DFT results

When MgCdHgTe3 [C222_1] is calculated with DFT-PBEsol (remark: doubtful), the static relative permittivity is 13.7. When KNaTa2O6 [Amm2] (+1.5% biaxial strain in the (100) plane) is calculated with DFT-PBEsol, the static relative permittivity is 71.4. We ran DFT-PBEsol on Zn2Ti2SnO8 [C2/m] and found that its static relative permittivity is 21.7. We ran DFT-PBEsol on In2Al3PAs4 [Imm2] (+3% biaxial (001) strain at constant perpendicular cell length) (remark: doubtful) and found that its static relative permittivity is 14.9.